formula	symmetry	system	theory	remark	result
rhombohedral BaBiO3	R-3	-	r2SCANh	-	total magnetic moment per atom 0.00 μB/atom
hexagonal NbVB4	P6/mmm	-	r²SCAN	-	crystal density 6.09 g/cm^3; formation energy with respect to competing phases 12 meV per atom; crystal binding energy relative to isolated atoms 6.73 eV per atom; electronic DOS g(EF) 0.37 per eV per atom
orthorhombic ScNiGa	Pnma	-	r²SCAN	-	crystal density 6.18 g/cm^3; formation energy with respect to competing phases -33 meV per atom; crystal binding energy relative to isolated atoms 4.52 eV per atom; electronic DOS g(EF) 0.58 per eV per atom
triclinic Y6OsI10	P-1	-	HSE06 under pressure (with r2SCAN+rVV10's cells and pressures)	-	derivative of the minimum direct HSE06 bandgap with respect to ln V 1.06 eV
orthorhombic CaMnTc2O6	Pmn2_1	-	r2SCAN+U	-	max. atomic moment 4.20 μB; saturation magnetisation μ_0M_s 0.00 T; energy by which FM order is favored over the best competing order -166 meV per magnetic atom
tetragonal KTlCl4	I-4	-	r2SCAN+rVV10	-	total magnetic moment per atom 0.00 μB/atom
BeCoF4	Cmcm	-	r2SCAN+U	-	V/N 11.0 A^3/atom
monoclinic Hf5Sn2Te2S10	C2/m	-	r2SCAN+rVV10	-	V/N 25.0 A^3/atom
NaCdBr3	R-3	-	G0W0 with the Bethe-Salpeter equation (from r2SCAN)	estimated for the indirect exciton, with the direct one at 4.83 eV	computed optical bandgap at the G0W0/BSE level 4.70 eV
TlAu3S2	P-3m1	-	HSE	-	formation energy per atom -0.19 eV per atom
monoclinic CoRhO4	P2/m	double counting: fixed, kelvin: 600	PBEsol+DMFT at 600 K with a fixed double counting	-	magnetic-ion share of the DMFT DOS at the gap edge where that share is smaller (0 if gapless or if a wide band sets the gap) 0.0 %
rhombohedral LuZnAl	R-3m	-	r²SCAN	-	crystal density 8.03 g/cm^3; formation energy with respect to competing phases 22 meV per atom; crystal binding energy relative to isolated atoms 3.59 eV per atom; electronic DOS g(EF) 0.62 per eV per atom